First-principles data

RPBE + defect scattering theory run on Ta (Im-3m, #229), substitutional gold atom finished: specific residual resistivity (dilute limit) = 3.92 μΩ cm per at.%
PBEsol + defect scattering theory run on TiSi2 (Cmcm, #63), germanium-for-silicon substitution, the 4c Si site whose nearest neighbor is Si at 2.51 Å (remark: not checked against measurements) finished: isotropic average of the dilute-limit defect resistivity per at.% = 0.535 μΩ cm per at.%